First-principles data

[DFT-r2SCAN] copper (Cu) (space group Fm-3m), ordered alloy formed by replacing 1 out of every 16 Cu atoms with Ga, charge-neutral Cu15Ga supercell (Im-3m) (remark: good to about 1 Å³): ΔV per Ga atom vs. the undoped host = 2.9 Å³